Computed values

V₂NbTaO₁₀ in Pm, No. 6, +3.38% [010]/[100] shear strain | SevenNet-0 (machine-learned potential) | strain-induced change in total energy 1.892 meV/atom | σ_shear 1.372 GPa
GaPbGeH in P3m1, No. 156 | HSE06 | theoretical bandgap energy 0.00 eV